Pb3ZrTi2O9 (space group P4mm) was studied in DFT-HSE06, where its theoretical E_gap equals 2.88 eV.
ScCu2GaO4 (space group P-3m1) (on the lattice of ScCu2InO4) was studied in DFT (LDA), where its average distance from each atom to its closest neighbor equals 1.900 Å and its average Ga-site bond length (6 nearest neighbors) equals 2.083 Å.
Within DFT-r2SCAN, ScBiO3 (space group Cc, monoclinic) (remark: doubtful) is found to have a theoretical E_gap of 3.13 eV.
CuSn2GeO4 (space group Cm, monoclinic) was studied in DFT-PBEsol, where its density of states within about 0.2 eV of the Fermi energy equals 0.490 states/eV per atom and its largest local spin magnetic moment μ_spin equals 0.000 μB.